Simulation summary

r²SCAN run on Bi1 Hf2 Pt9 [P4/mmm, #123], neutral Pt-on-Hf antisite, 24-atom supercell finished: D(E) averaged from about 0.4 eV below to about 0.4 eV above E_F = 0.562 states/eV per atom
LAK run on C1 Ge4 Sn1 [Cm, #8], In atom occupying a Ge lattice site (next to 1 C), doped with 12.5% indium finished: D(E) averaged from about 0.4 eV below to about 0.4 eV above E_F = 0.143 states/eV per atom